Computed values

We ran PBEsol on r2SCAN geometries on the recoil ejection of N from the surface of rearranged form of bare β-Si3N4(0001) (N recoil perpendicular to and away from the surface, site 0.46 Å below the outermost atom, 3 N–Si surface bonds, cell area 1.50 nm², 0 K) (remark: not checked against measurements) and found that its frozen-atom removal energy (to take neutral N far away with every atom frozen) is 9.78 eV.
When the recoil ejection of Cu from the surface of Cu(110) without adsorbates (kick along the outward normal to the Cu atom, which has 7 Cu-Cu bonds to the surface and is outermost, 0.72 nm² cell at 0 K) is calculated with r2SCAN+rVV10 on r2SCAN geometries (remark: the same calculation in r2SCAN missed its lab check on differences between elements' cohesive energies), the frozen-atom removal energy (to take neutral Cu far away with every atom frozen) is 4.48 eV.
We ran RPBE on r2SCAN geometries on the recoil ejection of Br from the surface of initially bare monoclinic HfO2(-111), then modified (O replaced by 2 Br: 0.8 per nm²) (Br recoil perpendicular to and away from the surface, site 0.20 Å below the outermost atom, 2 Br–Hf surface bonds, cell area 1.31 nm², 0 K) (remark: not checked against measurements) and found that its frozen-atom removal energy (to take neutral Br far away with every atom frozen) is 4.52 eV.
When the recoil ejection of SiCl from the surface of Si(100)(2×1) with H–Si–Si–H dimers after replacement of H by Cl to a coverage of 6.8 × 10¹⁴ atoms/cm² (COM kick to SiCl along the outward normal, 3 Si-Si bonds to slab, group's Si at depth 1.94 Å from topmost atom, A_cell = 1.18 nm², T = 0 K) is calculated with PBEsol on r2SCAN geometries (remark: the same calculation in r2SCAN missed its lab check on differences between elements' cohesive energies), the frozen-atom removal energy (to take neutral SiCl far away with every atom frozen) is 6.16 eV.
When the recoil ejection of GeCl from the surface of (100) face of Si0.5Ge0.5 with a dimer reconstruction of 2×1 periodicity and one chemisorbed chlorine per dimer atom (kick along the outward normal to the group GeCl as a whole, which has 2 Ge-Ge and 1 Ge-Si bonds to the surface and whose Ge lies 2.05 Å below the highest atom, 1.22 nm² cell at 0 K) is calculated with r2SCAN+rVV10 on r2SCAN geometries (remark: not checked against measurements), the frozen-atom removal energy (to take neutral GeCl far away with every atom frozen) is 5.34 eV.
When the recoil ejection of O from the surface of bare MgO(100) (kick along the outward normal to the O atom, which has 5 O-Mg bonds to the surface and is outermost, 1.41 nm² cell at 0 K) is calculated with r2SCAN+rVV10 on r2SCAN geometries (remark: not checked against measurements), the frozen-atom removal energy (to take neutral O far away with every atom frozen) is 9.58 eV.
When the recoil ejection of O from the surface of fluorinated m-ZrO2(-111) slab with F coverage of 18.0 nm⁻² (O recoil perpendicular to and away from the surface, site 1.89 Å below the outermost atom, 3 O–Zr surface bonds, cell area 1.33 nm², 0 K) is calculated with PBEsol on r2SCAN geometries (remark: not checked against measurements), the frozen-atom removal energy (to take neutral O far away with every atom frozen) is 9.85 eV.
When the recoil ejection of O from the surface of clean TiN(100) surface after addition of 1.4 O/nm² (oxygen at the very top of the slab, attached through 1 O–Ti bond, recoiling perpendicularly outward, 0 K, 0.71 nm² cell) is calculated with r2SCAN+rVV10 on r2SCAN geometries (remark: not checked against measurements; may be of another electronic state than r2SCAN's), the frozen-atom removal energy (to take neutral O far away with every atom frozen) is 7.70 eV.
When the recoil ejection of O from the surface of α-cristobalite SiO2(101) with 4.9 Si-H per nm² (O recoil perpendicular to and away from the surface, site 1.34 Å below the outermost atom, 2 O–Si surface bonds, cell area 1.63 nm², 0 K) is calculated with PBEsol on r2SCAN geometries (remark: not checked against measurements), the frozen-atom removal energy (to take neutral O far away with every atom frozen) is 9.70 eV.
When the recoil ejection of MoO6S from the surface of monolayer of MoS2, then modified (added O: 5.7 per nm²) (whole MoO6S group kicked along the outward surface normal, 1 Mo–O bond to the surface, group's Mo atom 2.66 Å below the topmost atom, 1.40 nm² cell, 0 K) is calculated with RPBE on r2SCAN geometries (remark: not checked against measurements), the frozen-atom removal energy (to take neutral MoO6S far away with every atom frozen) is 1.72 eV.
When the recoil ejection of Al from the surface of Al(100) without adsorbates (kick 50° from the outward normal at a random open azimuth to the Al atom, which has 8 Al-Al bonds to the surface and is outermost, 1.27 nm² cell at 0 K) is calculated with r²SCAN (remark: this method missed its lab check on differences between elements' cohesive energies), the frozen-atom removal energy (to take neutral Al far away with every atom frozen) is 4.20 eV.